Within r2SCAN, an O atom (neighbours Zn at 1.96 Å (which has 4 O), Zn at 2.01 Å (4 O), Zn at 2.04 Å (4 O), In at 2.17 Å (3 O); 2.91 Å from the defect) at an O vacancy (charge 0; the missing O was bonded to 2 In and 2 Zn; nearest metals In at 1.7 Å, Zn at 1.9 Å, Zn at 2.1 Å, In at 2.9 Å and Zn at 3.2 Å) in amorphous In-Zn-O with In:Zn = 1:5 (remark: not checked against measurements; a learned potential made the glass; it may ionize in a larger cell; with the core hole its sign may differ) is found to have an initial-state O 1s binding-energy shift (relative to its element's mean in the defect-free film) of -0.14 eV and an initial-state O 1s binding-energy shift (relative to the same atom without the defect) of -0.41 eV.